| Crystal | Symmetry | Case | Theory | Remark | Surface energy [J/m2] |
|---|---|---|---|---|---|
| Zr2S | P-3m1, No. 164 | (11-20) facet, 14.1 Å film | r²SCAN | - | 1.74 |
| Hf2TaNi | P4/mmm | (110) surface, 13.2 Å film | r²SCAN | - | 1.99 |
| BeO | F-43m, No. 216 | (110) facet, 8.1 Å film | SevenNet-0 (machine-learned potential) | - | 1.32 |
| GaTi2Si3 | Amm2, No. 38 | (010) facet, 5.3 Å film | r²SCAN | - | 2.24 |
| AlGaS2Se | Cm, No. 8 | (010) facet, 11.2 Å film | r2SCAN+rVV10 | - | 0.55 |
| CoRu3WSi5 | P4mm, No. 99 | (110) facet, 6.2 Å film | r²SCAN | - | 1.49 |
| Cs2UO4 | I4/mmm | (100) surface, 8.7 Å film | PBEsol | - | 0.49 |
| Zn2Au4YMg | R-3m, No. 166 | (11-20) facet, 9.0 Å film | PBEsol | - | 1.12 |
| SnNbTa | I4mm, No. 107 | (100) facet, 8.8 Å film | HSE06 | doubtful: it includes the strain energy of another functional's geometry | 2.30 |
| NiPt2PdGe2 | P3m1, No. 156 | (11-20) facet, 8.0 Å film | HSE06 | doubtful: it includes the strain energy of another functional's geometry | 1.56 |
| IrTi2Ge2 | C2/m, No. 12 | (100) facet, 8.7 Å film | HISS | doubtful: it includes the strain energy of another functional's geometry | 1.98 |
| NbVO5 | P21/m | (010) surface, 3.7 Å film | CHGNet 0.3.0 (machine-learned potential) | - | 0.34 |
| AlInN2 | Pna21, No. 33 | (010) facet, 10.0 Å film | HSE06 | - | 1.88 |
| GaBNP | P3m1, No. 156 | (11-20) facet, 9.5 Å film | r²SCAN | - | 1.08 |
| SnZrO4 | C2/c, No. 15 | (001) facet, 3.8 Å film | rigid-ion Morse (force field) | - | 1.77 |
| NiIrTiSc | F-43m, No. 216 | (110) facet, 4.4 Å film | PBEsol | - | 1.58 |
| V4Ni2P3 | Amm2 | (010) surface, 5.2 Å film | PBEsol | - | 2.43 |
| PtSnO4 | Cmmm, No. 65 | (010) facet, 6.6 Å film | r2SCAN+D3(BJ)-ATM | - | 1.34 |
| Cd2ZnSeTe2 | Cmc21 | (010) surface, 7.6 Å film | WC | doubtful: it includes the strain energy of another functional's geometry | 0.29 |
| RuTa2 | I4/mmm, No. 139 | (001) facet, 9.7 Å film | HSE06 | doubtful: it includes the strain energy of another functional's geometry | 4.12 |
| Zn4Rh2Mg3 | C2/m, No. 12 | (100) facet, 8.3 Å film | r2SCAN+SOC | doubtful: it includes the strain energy of another functional's geometry | 1.49 |
| YO | R-3m | (11-20) surface, 10.7 Å film | LDA | doubtful: it includes the strain energy of another functional's geometry | 1.14 |
| NiCo2Fe3 | P3m1, No. 156 | (11-20) facet, 6.1 Å film | HISS | not the ground state; doubtful: it includes the strain energy of another functional's geometry | 1.16 |
| Ta4HfSi3 | I4/mcm, No. 140 | (101) facet, 6.8 Å film | PET-OMat-S (machine-learned potential) | - | 1.93 |